{"formula": "cubic Li2CaPb", "sg": "Fm-3m", "xc": "r2SCAN", "volume [Å³ per atom]": 21.4}
{"formula": "triclinic CrReO4F2", "sg": "P1", "xc": "r2SCAN+U", "volume [Å³ per atom]": 12.4}